DFT results

[HSE06 + one-dimensional multiphonon theory] monoclinic hafnium dioxide (space group P2_1/c), nearest-neighbor La(Hf)–v(O) pair, 3-fold Hf-coordinated O site, mean distance 2.08 Å, total magnetic moment 0 μB for q = -1 and 1 μB for q = -2 (remark: such values missed their lab check badly, and real capture can be far faster): direct NMP electron capture cross section, 300 K, charge state -1 = 4.9e-18 cm², direct NMP electron capture cross section, 150 K, charge state -1 = 3.7e-19 cm², direct NMP electron capture cross section, 450 K, charge state -1 = 1.8e-17 cm², direct multiphonon rate coefficient for electron capture at T = 300 K into the defect with initial charge q = -1 = 4.6e-11 cm³/s, activation energy of the electron capture cross-section near 300 K, charge state -1 = 0.09 eV
[DD-r2SCAN + one-dimensional multiphonon theory with HSE06 coupling] 4H-carborundum, nearest-neighbor B(Si)–v(Si) pair, both defect sites at hexagonal (h) Si positions, net magnetization 1 μB in charge state 0 and 0 μB in charge state -1 (remark: the same atoms are lower as another defect; may be a broken-symmetry spin state; the spin is unsure; other routes probably dominate; near or past the s-wave limit, so it only shows fast capture; such values missed their lab check badly, and real capture can be far faster): direct NMP hole capture cross section, 300 K, charge state -1 = 3e-15 cm²
[HSE06 + one-dimensional multiphonon theory] gallium mononitride, Na(Ga), total magnetic moment 2 μB for q = 0 and 1 μB for q = -1 (remark: the carrier changes its orbital on the way; from an extrapolated curve; other routes probably dominate; depends on where the coupling is taken; such values missed their lab check badly, and real capture can be far faster): direct NMP hole capture cross section, 300 K, charge state -1 = 2.7e-15 cm², direct NMP hole capture cross section, 150 K, charge state -1 = 3.1e-15 cm², direct NMP hole capture cross section, 450 K, charge state -1 = 3.2e-15 cm², direct multiphonon rate coefficient for hole capture at T = 300 K into the defect with initial charge q = -1 = 2.7e-08 cm³/s, Ea(σp) near 300 K, q = -1 before capture = 0.01 eV
[HISS + one-dimensional multiphonon theory with HSE06 coupling] β-Si3N4 (space group P63/m), Al on Si's site, net spin 1 μB at charge 0 and 0 μB at charge -1 (remark: from an extrapolated curve; near or past the s-wave limit, so it only shows fast capture; such values missed their lab check badly, and real capture can be far faster): direct NMP hole capture cross section, 300 K, charge state -1 = 2.9e-13 cm²
[HISS + one-dimensional multiphonon theory with HSE06 coupling] InGaZnO4 (space group P2/m), Os on Ga's site, with its cations ordered, net spin 2 μB at charge +1 and 3 μB at charge 0 (remark: a lower electronic state was found; such values missed their lab check badly, and real capture can be far faster): direct NMP hole capture cross section, 300 K, charge state 0 = 1.6e-24 cm²
[r2SCAN + one-dimensional multiphonon theory with HSE06 coupling] diamond cubic Si (space group Fd-3m), Sb on Si's site next to interstitial Cl, net spin 1 μB at charge +1 and 0 μB at charge 0, in a metastable form at charge +1 (remark: it has rearranged away from the named sites; one charge is never the lowest (negative U); the pair isn't bound at some charges; from an extrapolated curve; such values missed their lab check badly, and real capture can be far faster): direct NMP hole capture cross section, 300 K, charge state 0 = 3.9e-16 cm²
[r2SCAN + one-dimensional multiphonon theory with HSE06 coupling] α-quartz silicon(IV) oxide, Y(Si), total magnetic moment 2 μB for q = +1 and 1 μB for q = 0 (remark: it has rearranged away from the named sites; the same atoms are lower as another defect; from an extrapolated curve; other routes probably dominate; such values missed their lab check badly, and real capture can be far faster): direct NMP hole capture cross section, 300 K, charge state 0 = 3.8e-17 cm²
[r2SCAN + one-dimensional multiphonon theory with HSE06 coupling] α-aluminium oxide, Fe(Al), total magnetic moment 5 μB for q = 0 and 4 μB for q = -1 (remark: from an extrapolated curve; other routes probably dominate; such values missed their lab check badly, and real capture can be far faster): direct NMP electron capture cross section, 300 K, charge state 0 = 1.1e-22 cm²
[HISS + one-dimensional multiphonon theory with HSE06 coupling] germanium, Rh(Ge), total magnetic moment 1 μB for q = 0 and 0 μB for q = -1 (remark: from an extrapolated curve; other routes probably dominate; such values missed their lab check badly, and real capture can be far faster): direct NMP hole capture cross section, 300 K, charge state -1 = 2.4e-16 cm²